Simulation summary

We ran r²SCAN+rVV10 on CrF2 (P2_1/c) and found that its largest atom-resolved magnetic moment is 3.09 Bohr magnetons, its saturation magnetisation μ_0M_s is 1.22 T and its magnetic energy difference ΔE = E_other − EFM (lowest-energy other order) is 1 meV per magnetic atom. When it is measured, the ordered moment is 3.96 μB (for Cr, 4.2 K).
When NaMn2SbSe (P4mm) is calculated with r²SCAN, the cell volume per atom is 26.7 A^3/atom.
When Hg11Te9 (P3m1) is calculated with r²SCAN, the ΔEf is -0.16 eV atom⁻¹.
We ran r²SCAN on AlB2-type WB2 (P6/mmm) and found that its D_calc is 13.00 g cm⁻³, its energy relative to competing phases is 319 meV per atom, its cohesive energy is 6.83 eV atom⁻¹ and its DOS at the Fermi level is 0.43 per eV per atom. Measurements on WB2 (phase not stated) find a density of 13 g/cm³.